Computed values

- cochromite (CoCr2O4), (100) slab: r2SCAN meta-GGA r2SCAN-calculated oxygen adsorption energy ΔE_O 0.88 eV, CO adsorption energy (r2SCAN) -1.65 eV, atomic oxygen adsorption energy minus CO adsorption energy from the r²SCAN meta-GGA 2.53 eV